Simulation summary

When the (100) surface of Ac2CoRu3B4 (C2) (no spin) is calculated with r2SCAN, the surface energy is 1.64 J/m².
We ran r2SCAN on ZrBe2 (0001) (P6/mmm) and found that its surface energy is 2.25 J/m².
We ran r²SCAN+rVV10 on the (10-2) surface of PbGeS2 (P21) and found that its surface energy is 0.40 J/m².
We ran r²SCAN+rVV10 on Zn2SnS4 (112) (I-4) and found that its surface energy is 0.71 J/m².
We ran r²SCAN+rVV10 on BaSrZr2O6 (110) (Fm-3m) and found that its surface energy is 1.46 J/m².
We ran r2SCAN on YScAu (001) (Pnma) and found that its surface energy is 1.35 J/m².
When TaON (01-12) (R-3m) is calculated with r²SCAN+D4, the surface energy is 0.11 J/m².
When ThSe (100) (Fm-3m) is calculated with PBE, the surface energy is 0.69 J/m².